Computed values

crystal, system, method, remark, lower bound on the orders of magnitude by which uptake is faster on Ru(0001) than on SiOCH at 150 °C, lower bound on the orders of magnitude by which uptake is faster on Ru(0001) than on SiOCH at 250 °C, lower bound on the orders of magnitude by which uptake is faster on Ru(0001) than on SiOCH at 350 °C, upper end of the range of log10(rate on Ru(0001) / rate on SiOCH) for uptake at 150 °C, upper end of the range of log10(rate on Ru(0001) / rate on SiOCH) for uptake at 250 °C, upper end of the range of log10(rate on Ru(0001) / rate on SiOCH) for uptake at 350 °C
"bare Ru(0001) surface versus a methylated amorphous SiO2 surface used to model SiOCH, with 2.8 Si-CH3 and 1.4 OH per nm²", "initial uptake of tricarbonyl(1,3-cyclohexadiene)ruthenium after the inhibitor aniline (100 Pa; a full layer wherever it stays), precursor at 10 Pa", transition-state theory on rev-vdW-DF2//r2SCAN+rVV10 (no better than guessing on published processes), "this method missed its lab check on sticking probabilities; first steps on ideal surfaces, not a film's selectivity; one patch of a glass that a learned potential made; the limits are for a further step that takes 1 s or no time; the slab may have a lower form; this approach missed its lab check on selectivity; uptake on Ru(0001) is rough; uptake on SiOCH is rough", 15.1, 13.5, 12.4, 17.6, 15.3, 13.7